{"compound": "Br4HgIn2Pb", "space_group": "C2/m", "method": "r2SCAN+SOC", "volume [Å³/atom]": 33.1}
{"compound": "CuIn4", "space_group": "Pm-3m", "method": "GGA-PBEsol", "volume [Å³/atom]": 25.4}
{"compound": "pentalithium gallate", "space_group": "P2/m", "system": "on the lattice of Li5InO4", "method": "GW (G0W0@r2SCAN)", "calculated smallest direct gap [eV]": 5.420}
{"compound": "CdPbSb4Sn2", "space_group": "I-4", "method": "LDA", "volume [Å³/atom]": 36.2}
{"compound": "Cl2MnO2Sr2", "space_group": "I4/mmm", "system": "+0.8% uniaxial strain along [001]", "method": "PBEsol+DMFT", "largest lasting moment of a d shell in the paramagnet [μB]": 4.789, "largest instantaneous moment of a d shell [μB]": 4.811}
{"compound": "ordered TiS1.5Se0.5", "space_group": "P-3m1", "method": "vdW-DF3-opt2", "calculated band gap [eV]": 0.00}
{"compound": "CsInW2O8", "space_group": "P-3m1", "method": "HSE", "calculated band gap [eV]": 6.40}
{"compound": "RhAg4", "space_group": "I4/m", "system": "+2.4% uniaxial strain along [001]", "method": "r²SCAN", "volume [Å³/atom]": 16.6}
{"compound": "B3N2P", "space_group": "I-4m2", "method": "PET-MAD-S 1.6 (machine-learned potential)", "shear modulus (Hill average) [GPa]": 210.1, "Young's modulus (Hill average) [GPa]": 493.2, "elastic constant C11 [GPa]": 419.1, "elastic constant C12 [GPa]": 75.64, "elastic constant C13 [GPa]": 201.5, "elastic constant C33 [GPa]": 560.9}
{"compound": "hexagonal dicobalt germanide", "space_group": "P6_3/mmc", "method": "PET-OMat-S (machine-learned potential)", "remark": "without LO-TO splitting", "highest zone-center phonon [cm-1]": 303}
{"compound": "FLaTe", "space_group": "P-6m2", "method": "MN12-L", "electron effective mass [m_e]": 0.28}
{"compound": "SrCaLa2Pt", "space_group": "P4/mmm", "method": "r²SCAN", "density of states within about 0.2 eV of the Fermi level [states/eV per atom]": 1.052, "Drude plasma energy (mean over directions) [eV]": 2.913, "Drude plasma energy (in the basal plane) [eV]": 3.086, "Drude plasma energy (along c) [eV]": 2.533, "resistivity times mean free path, ρλ (mean over directions) [10⁻¹⁶ Ω m²]": 21.82, "resistivity times mean free path, ρλ (in the basal plane) [10⁻¹⁶ Ω m²]": 20.68}